- monoclinic La2Pt2Cu in C2/m: r²SCAN colour CIELAB (L*) 73, colour CIELAB (a*) 1, colour CIELAB (b*) 1, colour CIELAB (C*) 2
- VW2Mo in Immm: r²SCAN reflectance (450 nm) 56 %, reflectance (550 nm) 56 %, reflectance (633 nm) 58 %, reflectance (650 nm) 59 %
- orthorhombic La2US5 in Pnma: r²SCAN net magnetic moment 0.25 μB/atom
- V3C2 in Cmcm: r²SCAN nearest neighbours (V–C) 1.96 Å
- rhombohedral Ag5I4Cl in R3m: r2SCAN+rVV10 shifted to the HSE06 gap refractive index at 589 nm (across c) 2.25, refractive index at 589 nm (along c) 2.26
- monoclinic Y2Mg3Ag2 in C2/m: r²SCAN resistivity times mean free path along worst axis 28.4 ×10⁻¹⁶ Ω m²
- La2Ru2Ir3B4 in Fmmm: r²SCAN (remark: metallic, and in good metals electrons carry most of the heat) bulk over shear modulus 2.03, longitudinal sound speed 5.44 km/s, transverse sound speed 2.96 km/s, mean sound speed 3.31 km/s, Debye temperature 404 K, minimum lattice thermal conductivity 1.1 W/(m K)
- hexagonal Mn4CoZnN2 in P-6m2: r²SCAN log moment slope with log volume 0.80, hydrostatic bulk modulus 124 GPa
- triclinic Zr2ON2 in P1: r2SCAN shifted to the HSE06 gap refractive index at long wavelengths 2.57, electronic permittivity 6.60, refractive index at 589 nm 2.70, birefringence at long wavelengths 0.014, birefringence at 589 nm 0.014, Abbe number 16
- ScI4 in P-1: r2SCAN+rVV10 field gradient Vzz (Sc) -1.84 ×10²¹ V/m², field gradient's asymmetry (Sc) 0.16, quadrupole coupling size (Sc) 9.81 MHz, highest NQR line (Sc) 2.10 MHz
- monoclinic C14H17NO5 in P2_1: HSE06 calculated least direct gap 3.80 eV, calculated band gap with spin-orbit coupling 3.75 eV
- rhombohedral PaPu6O12 in R-3: r2SCAN+U net spin moment (with spin-orbit coupling) 28.14 μB per formula unit